| crystal | symmetry | theory | volume [Å³ per atom] |
|---|---|---|---|
| AgAu$_3$Sn$_2$ intermetallic | No. 63 | r2SCAN | 22.0 |